MACE-MPA-0 (machine-learned potential) predicts that orthorhombic ordered Mg0.625Cd0.375 [Cmmm, orthorhombic] has a formation energy of -0.1 eV/atom.